Calculated properties

| formula | symmetry | system | method | result |
|---|---|---|---|---|
| Fe2Pt3Co3 | P4mm | - | PBEsol | average DOS within approximately ±0.2 eV of the Fermi level 0.813 states/eV per atom; spin polarisation near the Fermi level -37.71 %; largest atomic spin magnetic moment 2.886 μ_B |
| Al$_{3}$In$_{2}$CuO$_{8}$ | Cm | (001) plane strained biaxially by -0.5% | MACE-MPA-0 (machine-learned potential) | V/N 11.3 A^3/atom |